Simulation summary

[PBEsol] Cu (copper) (Fm-3m), adsorbed N* on the (111) facet, unreconstructed (557) slab with close-packed, square-faceted steps and 12.4 Å terraces, 1 N per 7.6 Å of step length, occupying a 3-fold fcc hollow at the step with 1 step-edge and 2 terrace Cu neighbors: height above the unrelaxed step edge = 0.96 Å, offset from the unrelaxed step edge towards the lower terrace = -1.34 Å, shortest N-Cu distance = 1.81 Å
[PBEsol] Mo (molybdenum) (Im-3m), adsorbed H* on the (110) facet, unreconstructed, with the step along [1-11], on the vicinal (5 4 -1) surface with terraces 11.5 Å wide, one H per 8.1 Å of step, with H at the step, bonded to 2 Mo of the terrace and 1 Mo of the step's edge: height above the unrelaxed step edge = 1.05 Å, offset from the unrelaxed step edge towards the lower terrace = -1.75 Å, shortest H-Mo distance = 1.92 Å
[PBEsol] Pd (Fm-3m), solute Cd on the (111) surface, unreconstructed, with the A step (close-packed, with a square microfacet), on the vicinal (557) surface with terraces 13.4 Å wide, one Cd per 8.2 Å of step, with Cd in place of a step-edge Pd atom: height above the unrelaxed step edge = 0.06 Å, offset from the unrelaxed step edge towards the lower terrace = -0.01 Å, shortest Cd-Pd distance = 2.77 Å